Calculated properties

PBEsol run on AlGa3InSb5 [R3m], (0001) biaxial strain, ε = -2% finished: lowest optical phonon frequency at Γ (imaginary shown as negative) = 27.62 cm⁻¹
rev-vdW-DF2 run on SnCaAu2Se2Te2 [C2] (remark: doubtful: it relaxed to a cell whose proportions differ from the given one's by over 8%) finished: harmonic average of the effective mass of holes over crystal directions = 0.541 mₑ
PBEsol run on TiNb4CN4 [P-6m2] (remark: without LO-TO splitting) finished: highest optical phonon frequency at Γ = 686 cm⁻¹
PBEsol run on PtCsFrH2 [Cmcm] finished: formation energy per atom = -0.27 eV atom⁻¹
r²SCAN+D3(BJ)-ATM run on cuprite (copper(I) oxide), strained +4.5% in shear between [110] and [001] finished: elastic strain energy = 0.446 meV atom⁻¹, shear stress = 0.261 GPa
r²SCAN run on BaGa2Ge2 [I4/mmm] finished: product of resistivity and electron mean free path along the c direction = 19.84 10⁻¹⁶ Ω m²
PBEsol run on ZnAgCuGeS4 [I-4] finished: elastic constant C13 = 67.08 GPa, elastic constant C33 = 102.8 GPa, elastic constant C44 = 38.24 GPa, ν_VRH = 0.342, longitudinal wave speed c_L in a polycrystal = 4.960 km s⁻¹, polycrystalline shear wave velocity = 2.430 km s⁻¹
MS2 run on Mg4TeSe3 [P63mc] finished: energy of mixing ΔE_mix (reference states: MgTe and MgSe, both in space group P63mc) = 10.89 meV atom⁻¹
MACE-MPA-0 (machine-learned potential) run on Pt3Ni3Ge2Si [P-62m] finished: B_0 = 176 GPa
PBEsol run on CdScInO4 [Imma] (remark: doubtful) finished: harmonic average of the effective mass of holes over crystal directions = 2.543 mₑ
OFR2 run on ZnHf2 [I4/mmm] finished: formation energy per atom = -0.19 eV atom⁻¹
PET-OMat-S (machine-learned potential) run on In2Te [Cmcm] (remark: without LO-TO splitting) finished: highest optical phonon frequency at Γ = 100 cm⁻¹
r²SCAN run on ordered Ge0.75Sn0.25O2 [C2/m] finished: B_0 = 238 GPa
rVV10 run on BiMgSbF8 [Cm] finished: volume per atom = 14.4 Å3/atom
vdW-DF-C09 run on Cu2Ta [I4/mmm] finished: formation energy per atom = 0.10 eV atom⁻¹
HSE06 run on InGa3P2Bi2 [Amm2] finished: volume per atom = 27.1 Å3/atom
EAM (force field) run on Ni2FeTa [I4/mmm] finished: volume per atom = 12.0 Å3/atom
HSE12s run on TiCu2As2 [P-3m1] finished: average DOS within approximately ±0.2 eV of the Fermi level = 0.154 states/eV per atom
PET-OMat-S (machine-learned potential) run on ordered Cu5Sn0.5Ge0.5 [C2/m], P = 6 GPa (remark: without LO-TO splitting) finished: highest optical phonon frequency at Γ = 253 cm⁻¹
r²SCAN run on TaRhIr2 [P4/mmm] (remark: without LO-TO splitting) finished: highest optical phonon frequency at Γ = 215 cm⁻¹
HSE06 run on Ag2BC2 [I4/mmm] (remark: without LO-TO splitting) finished: highest optical phonon frequency at Γ = 1473 cm⁻¹
r²SCAN run on trigonal barium disilicide finished: average DOS within approximately ±0.4 eV of the Fermi level = 0.289 states/eV per atom
r²SCAN run on magnesium selenide [R3m], uniaxial strain ∥ [1-100]: +1.6% finished: elastic strain energy = 1.026 meV atom⁻¹, tension-positive uniaxial stress = 0.807 GPa
PET-MAD-S 1.6 (machine-learned potential) run on Zn4HgCdS2Te4 [C222] finished: formation energy per atom = -0.59 eV atom⁻¹
r²SCAN run on AuAgCl6 [P312] finished: volume per atom = 23.7 Å3/atom
PBEsol run on CuNb [P4/mmm] finished: average DOS within approximately ±0.2 eV of the Fermi level = 0.864 states/eV per atom, mean magnitude of the group velocity on the Fermi surface = 5.088 10⁵ m/s, Voigt–Reuss–Hill shear modulus = 60.44 GPa, isotropic Young's modulus in the Voigt–Reuss–Hill (VRH) scheme = 163.2 GPa, elastic constant C11 = 255.9 GPa, elastic constant C12 = 140.5 GPa
LDA run on Sb3GaS3Se3 [R3] finished: harmonic average of the effective mass of holes over crystal directions = 2.269 mₑ
MS2 run on LaLuO3 [P-6m2] finished: computed E_gap = 2.00 eV [observed: LaLuO3 (perovskite, Pnma): optical gap = 5.6 eV]
r²SCAN run on Lu4SiGe3O14 [R-3m] (remark: without LO-TO splitting) finished: highest optical phonon frequency at Γ = 803 cm⁻¹
PBEsol run on Cu2Ca2PAs [P-6m2], uniaxial strain ∥ [1-100]: -0.8% (remark: without LO-TO splitting) finished: highest optical phonon frequency at Γ = 288 cm⁻¹
PET-MAD-S 1.6 (machine-learned potential) run on Al2Ag2La [I4/mmm], (110) biaxial strain, ε = -1.5% (remark: doubtful: it relaxed to a cell whose proportions differ from the given one's by over 8%) finished: elastic strain energy = 3.621 meV atom⁻¹, mean in-plane stress σ_∥ (positive = tensile) = -1.734 GPa
BLYP run on HgTi8 [I4/mmm] (remark: doubtful: it includes the strain energy of another functional's geometry) finished: formation energy per atom = -0.03 eV atom⁻¹